DFT results

formula  symmetry  case  method  DOS near EF (about ±0.2 eV) [states/eV per atom]
WNbTe4  No. 187  -  r²SCAN+rVV10  0.516
MoN (molybdenum mononitride)  No. 194  +4.5% shear, axes [11-20] and [1-100]  r2SCAN  0.369